DFT results

We ran r2SCAN meta-GGA on ordered YGaGe0.5Si0.5 (Amm2) and found that its Re εr at 633 nm wavelength is 1.9 and its ε″(633 nm) is 28.
We ran r2SCAN meta-GGA on CaLaGa2 (P4/mmm) and found that its Re εr at 633 nm wavelength is -7.7 and its ε″(633 nm) is 28.
When Ga7 La2 Rh1 (P-4m2) is calculated with r2SCAN meta-GGA, the Re εr at 633 nm wavelength is -6.6 and the ε″(633 nm) is 34.
We ran r2SCAN+rVV10 on Y8SiBi3Te4 (R-3m) and found that its Re εr at 633 nm wavelength is 9.7 and its ε″(633 nm) is 8.7.
When Cu1 Rh2 Ta1 (Fm-3m) is calculated with r2SCAN meta-GGA, the Re εr at 633 nm wavelength is 5.0 and the ε″(633 nm) is 12.
When B1 Cu2 Rh4 Y2 (I4/mmm) is calculated with r2SCAN meta-GGA, the Re εr at 633 nm wavelength is 3.7 and the ε″(633 nm) is 21.
When Co1 P1 Ru1 (F-43m) is calculated with r2SCAN meta-GGA, the Re εr at 633 nm wavelength is -4.0 and the ε″(633 nm) is 16.
When Ag1 Ni1 Pd2 Sc4 (R-3m) is calculated with r2SCAN meta-GGA, the Re εr at 633 nm wavelength is -3.0 and the ε″(633 nm) is 7.1.
When Bi1 Ca2 Pd6 (C2/m) is calculated with r2SCAN meta-GGA, the Re εr at 633 nm wavelength is -5.8 and the ε″(633 nm) is 14.
When Mg3Rh2Pt (P4/mmm) is calculated with r2SCAN meta-GGA, the Re εr at 633 nm wavelength is -9.7 and the ε″(633 nm) is 15.
We ran r2SCAN meta-GGA on Al8 Ca1 Pd4 (I4/mmm) and found that its Re εr at 633 nm wavelength is -2.8 and its ε″(633 nm) is 14.
When LaYAlGe (Amm2) is calculated with r2SCAN meta-GGA, the Re εr at 633 nm wavelength is 6.0 and the ε″(633 nm) is 16.
We ran r2SCAN meta-GGA on Ge1 Mg2 Sr1 Zn1 (I4mm) and found that its Re εr at 633 nm wavelength is -2.4 and its ε″(633 nm) is 29.
When CuAu4 (C2/m) is calculated with r2SCAN meta-GGA, the Re εr at 633 nm wavelength is -9.7 and the ε″(633 nm) is 5.9.
When Co6 Ge6 Tb1 (P6/mmm) is calculated with r2SCAN meta-GGA, the Re εr at 633 nm wavelength is 6.8 and the ε″(633 nm) is 17.
We ran r2SCAN meta-GGA on In3 Ir1 Mg3 Rh2 (P-62m) and found that its Re εr at 633 nm wavelength is 1.7 and its ε″(633 nm) is 13.
When Al2 Cu4 Mn1 Sc1 (P4/mmm) is calculated with r2SCAN meta-GGA, the Re εr at 633 nm wavelength is -6.5 and the ε″(633 nm) is 13.
We ran r2SCAN+U on Am1 Cr1 Eu1 O6 Sn1 (F-43m) and found that its Re εr at 633 nm wavelength is 5.0 and its ε″(633 nm) is 0.01.
We ran r2SCAN meta-GGA on Au5 Ba2 Ge2 (P4/mmm) and found that its Re εr at 633 nm wavelength is -1.0 and its ε″(633 nm) is 9.6.
We ran r2SCAN meta-GGA on Ni3 Si2 Sr1 (P6_3/mmc) and found that its Re εr at 633 nm wavelength is -3.1 and its ε″(633 nm) is 11.
We ran r2SCAN meta-GGA on Rh3Cu7 (C2/m) and found that its Re εr at 633 nm wavelength is -11 and its ε″(633 nm) is 21.
When LaRhPdSnAs (P4/nmm) is calculated with r2SCAN meta-GGA, the Re εr at 633 nm wavelength is -2.2 and the ε″(633 nm) is 12.
We ran r2SCAN meta-GGA on Al1 Pt6 Rh1 (P4/mmm) and found that its Re εr at 633 nm wavelength is -11 and its ε″(633 nm) is 27.
When Ca1 Rh4 Th1 (F-43m) is calculated with r2SCAN meta-GGA, the Re εr at 633 nm wavelength is -13 and the ε″(633 nm) is 22.